First-principles data

Within harmonic transition-state theory on optB88-vdW//rev-vdW-DF2, SiH2Cl(a) → SiH2(a) + Cl(a) on the Si-terminated (111) face of TiSi2, Strukturbericht C54 (remark: the same calculation in rev-vdW-DF2 missed its lab check on barriers) is found to have a log10 of the forward rate constant in s⁻¹ (200 °C) of 10.9, a log10 of the forward rate constant in s⁻¹ (300 °C) of 11.2, a log10 of the forward rate constant in s⁻¹ (400 °C) of 11.4 and a log10 of the backward rate constant in s⁻¹ (300 °C, per site at unit coverages) of 11.5.

the reaction MoCp(CO)2(NO)* → Mo(CO)2(NO)* + (Cp)* on Mo(110) was studied in harmonic transition-state theory on rev-vdW-DF2 (remark: this method missed its lab check on barriers; it probably has a faster way to split; DFT didn't follow the whole path), where its log10 of the forward rate constant in s⁻¹ (200 °C) equals -14.7, its log10 of the forward rate constant in s⁻¹ (300 °C) equals -9.7, its log10 of the forward rate constant in s⁻¹ (400 °C) equals -6.2, its log10 of the backward rate constant in s⁻¹ (300 °C, per site at unit coverages) equals -9.4 and its log10 of the reaction probability per collision from the gas (300 °C) equals 0.0.

the reaction cyclo[CH(O)CHCHCHCHCH]* → cyclo[CCHCH(O)CHCHCH]* + H* on Ru(10-15) was studied in harmonic transition-state theory on optB88-vdW//rev-vdW-DF2 (remark: the same calculation in rev-vdW-DF2 missed its lab check on barriers), where its log10 of the forward rate constant in s⁻¹ (200 °C) equals 5.8, its log10 of the forward rate constant in s⁻¹ (300 °C) equals 7.1, its log10 of the forward rate constant in s⁻¹ (400 °C) equals 8.0 and its log10 of the backward rate constant in s⁻¹ (300 °C, per site at unit coverages) equals 6.5.

Within harmonic transition-state theory on RPBE//rev-vdW-DF2, the surface reaction SiH3CH3* → SiH2CH3* + H* on the Si-terminated MnP-type RhSi(011) surface (axes b < a < c) (remark: the reactant is unbound in this method, so this means little) is found to have a log10 of the forward rate constant in s⁻¹ (200 °C) of 12.2, a log10 of the forward rate constant in s⁻¹ (300 °C) of 12.3 and a log10 of the forward rate constant in s⁻¹ (400 °C) of 12.3.

Within harmonic transition-state theory on optB88-vdW//rev-vdW-DF2, the reaction Co(acac)3* → Co(CH3C(O)CHC(CH2)O)(acac)2* + H* on Co/Si-terminated CoSi(100) (acac: acetylacetonate) (remark: the same calculation in rev-vdW-DF2 missed its lab check on barriers) is found to have a log10 of the forward rate constant in s⁻¹ (200 °C) of 4.4, a log10 of the forward rate constant in s⁻¹ (300 °C) of 5.7, a log10 of the forward rate constant in s⁻¹ (400 °C) of 6.6, a log10 of the backward rate constant in s⁻¹ (300 °C, per site at unit coverages) of -4.0 and a log10 of the reaction probability per collision from the gas (300 °C) of 0.0.

Within harmonic transition-state theory on RPBE//rev-vdW-DF2, RhO(CH2CHCH2)(ads) → Rh(CH2CHCH2)(ads) + O(ads) on the Rh(211) surface is found to have a log10 of the forward rate constant in s⁻¹ (200 °C) of 9.7, a log10 of the forward rate constant in s⁻¹ (300 °C) of 10.4, a log10 of the forward rate constant in s⁻¹ (400 °C) of 10.8 and a log10 of the backward rate constant in s⁻¹ (300 °C, per site at unit coverages) of 6.8.

the reaction Al(N(CH3)2)(iPr-amd)* → Al(N(CH3)2)* + iPr-amd* on Al-terminated θ-CuAl2(001) (iPr-amd: N,N'-diisopropylacetamidinate) was studied in harmonic transition-state theory on optB88-vdW//rev-vdW-DF2 (remark: the same calculation in rev-vdW-DF2 missed its lab check on barriers; the surface itself rearranges; only an estimate, as no saddle converged), where its log10 of the forward rate constant in s⁻¹ (200 °C) equals -0.4, its log10 of the forward rate constant in s⁻¹ (300 °C) equals 1.7, its log10 of the forward rate constant in s⁻¹ (400 °C) equals 3.2 and its log10 of the backward rate constant in s⁻¹ (300 °C, per site at unit coverages) equals 4.0.

the reaction AlH(CH3)2* + TiCl4* → AlH(CH3)2Cl* + TiCl3* on Al-terminated Al3Ti(110) was studied in harmonic transition-state theory on optB88-vdW//rev-vdW-DF2 (remark: the same calculation in rev-vdW-DF2 missed its lab check on barriers; the program warned about an electronic state), where its log10 of the forward rate constant in s⁻¹ (200 °C, per site at unit coverages) equals 8.9, its log10 of the forward rate constant in s⁻¹ (300 °C, per site at unit coverages) equals 9.7, its log10 of the forward rate constant in s⁻¹ (400 °C, per site at unit coverages) equals 10.3 and its log10 of the backward rate constant in s⁻¹ (300 °C, per site at unit coverages) equals 11.5.

the reaction CHCCHC* → CCHCC* + H* on Co(0001) was studied in harmonic transition-state theory on RPBE//rev-vdW-DF2, where its log10 of the forward rate constant in s⁻¹ (200 °C) equals 1.4, its log10 of the forward rate constant in s⁻¹ (300 °C) equals 3.6, its log10 of the forward rate constant in s⁻¹ (400 °C) equals 5.1 and its log10 of the backward rate constant in s⁻¹ (300 °C, per site at unit coverages) equals 6.3.

Within harmonic transition-state theory on RPBE//rev-vdW-DF2, the reaction vtms* → Si(CH3)2(CHCH2)* + CH3* on Cu(111) (vtms: vinyltrimethylsilane, SiC5H12) (remark: the reactant is unbound in this method, so this means little) is found to have a log10 of the forward rate constant in s⁻¹ (200 °C) of -7.4, a log10 of the forward rate constant in s⁻¹ (300 °C) of -4.0 and a log10 of the forward rate constant in s⁻¹ (400 °C) of -1.7.

the conversion of adsorbed CCH2CHCCCH2CHC and adsorbed oxygen into adsorbed CCHCH2CCCHCHC and adsorbed OH on Ir(111) was studied in harmonic transition-state theory on RPBE//rev-vdW-DF2, where its log10 of the forward rate constant in s⁻¹ (200 °C, per site at unit coverages) equals 1.6, its log10 of the forward rate constant in s⁻¹ (300 °C, per site at unit coverages) equals 3.7, its log10 of the forward rate constant in s⁻¹ (400 °C, per site at unit coverages) equals 5.1 and its log10 of the backward rate constant in s⁻¹ (300 °C, per site at unit coverages) equals 2.5.

the bond-breaking step that turns adsorbed Al(C2H5)Cl into adsorbed Al(C2H5) plus chlorine adatom on Al/Co-terminated CoAl(110) was studied in harmonic transition-state theory on RPBE//rev-vdW-DF2, where its log10 of the forward rate constant in s⁻¹ (200 °C) equals 10.7, its log10 of the forward rate constant in s⁻¹ (300 °C) equals 10.9, its log10 of the forward rate constant in s⁻¹ (400 °C) equals 11.1 and its log10 of the backward rate constant in s⁻¹ (300 °C, per site at unit coverages) equals 9.6.

the reaction Pt(MeCp)* → Pt(cyclo[C(CH2)CHCHCHCH])* + H* on Si-terminated PtSi(011) (axes b < a < c) was studied in harmonic transition-state theory on r2SCAN+rVV10//rev-vdW-DF2 (remark: the same calculation in rev-vdW-DF2 missed its lab check on barriers), where its log10 of the forward rate constant in s⁻¹ (200 °C) equals 7.6, its log10 of the forward rate constant in s⁻¹ (300 °C) equals 8.5, its log10 of the forward rate constant in s⁻¹ (400 °C) equals 9.1 and its log10 of the backward rate constant in s⁻¹ (300 °C, per site at unit coverages) equals -1.3.

Within harmonic transition-state theory on RPBE//rev-vdW-DF2, loss of one Br atom from adsorbed SiBr3N(CH3)2 to the surface, forming SiBr2N(CH3)2* and Br*, on Si-terminated NbSi2(10-12) (remark: the reactant is unbound in this method, so this means little) is found to have a log10 of the forward rate constant in s⁻¹ (200 °C) of 8.6, a log10 of the forward rate constant in s⁻¹ (300 °C) of 9.4 and a log10 of the forward rate constant in s⁻¹ (400 °C) of 10.0.

Within harmonic transition-state theory on rev-vdW-DF2, the reaction SiI2N(C(CH3)(NCH3))(CH3)* → SiIN(C(CH3)(NCH3))(CH3)* + I* on Ni/Si-terminated NiSi(111) (remark: this method missed its lab check on barriers) is found to have a log10 of the forward rate constant in s⁻¹ (200 °C) of 11.2, a log10 of the forward rate constant in s⁻¹ (300 °C) of 11.4, a log10 of the forward rate constant in s⁻¹ (400 °C) of 11.6 and a log10 of the backward rate constant in s⁻¹ (300 °C, per site at unit coverages) of 7.2.

Within harmonic transition-state theory on optB88-vdW//rev-vdW-DF2, Mo(NH2)(HF)F5* dissociation to Mo(NH2)F5* + HF* on β-Mo2N(001) (Mo/N termination) (remark: the same calculation in rev-vdW-DF2 missed its lab check on barriers) is found to have a log10 of the forward rate constant in s⁻¹ (200 °C) of 11.5, a log10 of the forward rate constant in s⁻¹ (300 °C) of 11.8, a log10 of the forward rate constant in s⁻¹ (400 °C) of 11.9 and a log10 of the backward rate constant in s⁻¹ (300 °C, per site at unit coverages) of 9.7.

Si2H6(ads) → 2 SiH3(ads) on TaSi2(10-12) with Si termination was studied in harmonic transition-state theory on r2SCAN+rVV10//rev-vdW-DF2 (remark: the same calculation in rev-vdW-DF2 missed its lab check on barriers; an adsorbate has partly split; it probably has a faster way to split; no saddle, as the path falls straight to the products), where its log10 of the forward rate constant in s⁻¹ (200 °C) equals 10.7, its log10 of the forward rate constant in s⁻¹ (300 °C) equals 11.0 and its log10 of the forward rate constant in s⁻¹ (400 °C) equals 11.2.

Within harmonic transition-state theory on rev-vdW-DF2, the splitting of surface-bound SiHBr into surface-bound SiH and one bromine adatom on the molybdenum/silicon-terminated (110) face of tetragonal MoSi2 (remark: this method missed its lab check on barriers) is found to have a log10 of the forward rate constant in s⁻¹ (200 °C) of 11.0, a log10 of the forward rate constant in s⁻¹ (300 °C) of 11.4, a log10 of the forward rate constant in s⁻¹ (400 °C) of 11.6 and a log10 of the backward rate constant in s⁻¹ (300 °C, per site at unit coverages) of 7.1.

the elementary step Al(C2H5)3F* + IrF5* → Al(C2H5)2F* + Ir(C2H5)F5* on Al/Ir-terminated IrAl(110) was studied in harmonic transition-state theory on r2SCAN+rVV10//rev-vdW-DF2 (remark: the same calculation in rev-vdW-DF2 missed its lab check on barriers; a bond is so stretched that an adsorbate may be little more than its pieces; a lower path, on which other bonds change too, may exist; a lower minimum lies just before the saddle; only an estimate, as no saddle converged; further bonds break past the saddle), where its log10 of the forward rate constant in s⁻¹ (200 °C, per site at unit coverages) equals -8.9, its log10 of the forward rate constant in s⁻¹ (300 °C, per site at unit coverages) equals -4.9 and its log10 of the forward rate constant in s⁻¹ (400 °C, per site at unit coverages) equals -2.0.

the reaction Co(iPr-dad)* → Co(CH3CH(CH3)NCHCNCH(CH3)CH3)* + H* on Si-terminated CoSi2(111) (iPr-dad: 1,4-diisopropyl-1,4-diazabutadiene) was studied in harmonic transition-state theory on optB88-vdW//rev-vdW-DF2 (remark: the same calculation in rev-vdW-DF2 missed its lab check on barriers; the barrier may be too low, as DFT didn't follow the whole path), where its log10 of the forward rate constant in s⁻¹ (200 °C) equals 2.4, its log10 of the forward rate constant in s⁻¹ (300 °C) equals 4.4, its log10 of the forward rate constant in s⁻¹ (400 °C) equals 5.7 and its log10 of the backward rate constant in s⁻¹ (300 °C, per site at unit coverages) equals 1.9.

Mo(CO)5* dissociation to Mo(CO)4* + CO* on Mo3Si(110)-Si was studied in harmonic transition-state theory on RPBE//rev-vdW-DF2 (remark: a bond is so stretched that an adsorbate may be little more than its pieces; the saddle is mainly another motion than the bond's breaking), where its log10 of the forward rate constant in s⁻¹ (200 °C) equals 12.2, its log10 of the forward rate constant in s⁻¹ (300 °C) equals 12.3 and its log10 of the forward rate constant in s⁻¹ (400 °C) equals 12.4.

Within harmonic transition-state theory on optB88-vdW//rev-vdW-DF2, the reaction AlH(Cp)* → Al(Cp)* + H* on Al-terminated γ-TiAl(110) (remark: the same calculation in rev-vdW-DF2 missed its lab check on barriers) is found to have a log10 of the forward rate constant in s⁻¹ (200 °C) of 8.7, a log10 of the forward rate constant in s⁻¹ (300 °C) of 9.6, a log10 of the forward rate constant in s⁻¹ (400 °C) of 10.2 and a log10 of the backward rate constant in s⁻¹ (300 °C, per site at unit coverages) of 6.1.